According to TPSS, monoclinic Ti2NbSnS8 (P2/m) has a N(E) within ~0.4 eV of E_F of 0.329 states/eV per atom.
At the rMS-RPBEl level, tetragonal Ba7Bi3S2 (I4/mmm) (remark: doubtful: it includes the strain energy of another functional's geometry) shows a formation energy from the elements of -1.21 eV/atom.
At the N12 level, tetragonal FePt2Zn (P4/mmm) (remark: doubtful) shows a magnetocrystalline anisotropy energy (positive for an easy axis) of 0.136 meV per atom and a MAE density (easy axis if positive) of 1.584 MJ/m³.
According to vdW-DF-cx, NaLi2Rh3S6 (R-3) (-0.8% uniaxial strain along [0001]) has a calculated minimum direct energy gap of 1.015 eV.